AlFrS₂ (space group C2/c) was studied in PBEsol, where its lowest zone-center optical phonon frequency (negative if imaginary) equals 30.34 1/cm, its ⟨ε∞⟩ equals 3.720 and its long-wavelength index of refraction (isotropic average) equals 1.929.

BiCu₂LaO₂Se₂ (space group P4mm) was studied in LDA, where its GH equals 29.20 GPa, its E_VRH equals 79.04 GPa, its C11 equals 171.6 GPa, its C12 equals 59.77 GPa, its C13 equals 65.31 GPa and its C33 equals 105.6 GPa.

Within LDA+SOC, SnInAuZr (space group Pmmm) is found to have a calculated energy gap of 0.00 eV.

B2 FeSi (ε_biax = +2% in the (110) plane, all other strains zero) was studied in HSE06 (remark: doubtful: the average over energy may be far from the value at the Fermi level itself, and can even change the other way), where its density of states within about 0.2 eV of the Fermi energy equals 0.050 states/eV per atom.